Simulation summary

- Ag2CuAu3I8 [C2]: PBEsol cell volume per atom 32.3 Å³ per atom